First-principles data

Ga<sub>3</sub>Te<sub>2</sub>Se, Sb<sub>Te</sub> (site 4 of 4) in a sheet, 25% Sb substitution by DFT-LDA (remark: doubtful) → work function 5.12 eV
CoNiGeSi (P4mm), (1 1 0) face, 4.4 Å slab by optB88-vdW → work function 4.78 eV
LaCo<sub>2</sub>Ge<sub>2</sub> (I4/mmm), (1 0 0) face, 6.0 Å slab by DFT-LDA → work function 3.92 eV
HfZrWN<sub>3</sub> (Imm2), (0 1 0) face, 8.9 Å slab by DFT-LDA → work function 2.82 eV